Calculated properties

compound, symmetry, case, theory, d_NN(H–Al) at q = -2 [Å], H dopant offset from the lattice site at q = -2 [Å]
Al3InAs4, "P-43m, no. 215", "H_As center, ordered alloy", r2SCAN, 1.60, 1.12